DFT results

- cubic yttria, point defect Al_{Y}, charge -1, spin 1/2, on the Y site with 6 O at a mean 2.28 Å, about C1 symmetry, nucleus: Y with 6 O at 2.22 to 2.47 Å, with the most spin: DD-PBE0 on HSE06 geometries (remark: hardly checked against measurements for such a metal; the orbital term is left out, and may be large; the isotropic part lacks core polarization) isotropic part of the ⁸⁹Y hyperfine tensor -60.5 MHz, anisotropic ⁸⁹Y hyperfine parameter b (A∥ = a + 2b) -3.20 MHz